r2SCAN+rVV10 gives rock-salt GaN co-doped with 4.17 at.% Zn and 4.17 at.% Ge (cation basis) (zero stress, one Ga<sub>44</sub>Zn<sub>2</sub>Ge<sub>2</sub>N<sub>48</sub> special quasirandom structure (SQS)) (remark: this method missed its lab check) an energy relative to the wurtzite phase of 874.8 meV per formula unit.

HSE06 on r2SCAN+rVV10 geometries predicts that layered hexagonal (held flat) AlN with Ca on 4.17% of the cation sites and Ge on 4.17% of the cation sites (stress-free, one quasi-random Al44Ca2Ge2N48 cell) (remark: not checked against measurements) has an energy relative to the wurtzite phase of 241.0 meV per formula unit.